Simulation summary

According to DFT-HSE06, monoclinic SnHgAu2S3Te [Cm, No. 8] (remark: doubtful: it includes the strain energy of another functional's geometry) has a formation energy from the elements of -0.14 eV/atom.

According to rSCAN, PdCuSn2 [Fm-3m] has a formation energy from the elements of 0.01 eV/atom.